## Li(XeF2)3(AsF6) (P21, monoclinic)
r²SCAN + spin-orbit coupling results
SOC-corrected r2SCAN band gap: 3.48 eV